Simulation summary

Formula, Space group, Method, Remark, Formation energy per atom [eV atom⁻¹], measured
Pd5Al2, C2/c, DFT-HSE06, doubtful: it includes the strain energy of another functional's geometry, -0.84, -
orthorhombic O1 Sr2 Te1, "Cmcm, no. 63", SCAN, doubtful: it includes the strain energy of another functional's geometry, -2.41, -
monoclinic Al2 As5 B1 In2, "Cm, no. 8", DFT-PBEsol, -, -0.13, -
orthorhombic ordered Na₀.₈Li₀.₂I, "Immm, no. 71", DFT-HSE06, -, -1.45, -
CdHg2STe2, Cmc21, DFT-r2SCAN, -, -0.35, -
tetragonal Au4 Ba1 La1, "I-4m2, no. 119", DFT-r2SCAN, -, -0.78, -
tetragonal Fe1 Mn4 Ni5, "P4/mmm, no. 123", DFT-HSE06, doubtful: it includes the strain energy of another functional's geometry, -0.33, -
trigonal N1 O2 Ti6, "P-31m, no. 162", DFT-HSE06, doubtful: it includes the strain energy of another functional's geometry, -1.72, -
tetragonal Cu1 Pt2 Y1, "I4/mmm, no. 139", DFT-r2SCAN, -, -0.81, -
monoclinic Au2 Cu8 Ge1, "C2/m, no. 12", DFT-r2SCAN, -, 0.04, -
orthorhombic O2 Sr1, "Immm, no. 71", DFT-r2SCAN, -, -2.08, O2 Sr1 (I4/mmm): formation enthalpy -2.22 eV/atom (298 K)
Zr3GaN, Cmcm, DFT (LDA), doubtful: it includes the strain energy of another functional's geometry, -1.30, -
rhombohedral N1 O1 Zr3, "R-3, no. 148", SOGGA, doubtful: it includes the strain energy of another functional's geometry, -1.94, -
orthorhombic Ba1 Br4 Mg2 S4 Sr3, "Amm2, no. 38", AM05, doubtful: it includes the strain energy of another functional's geometry, -2.02, -
orthorhombic ordered CaAl₀.₅Ga₃.₅, "C222, no. 21", DFT-r2SCAN, -, -0.41, -
tetragonal Cr1 Pd8, "I4/mmm, no. 139", MACE-MPA-0 (machine-learned potential), -, -0.05, -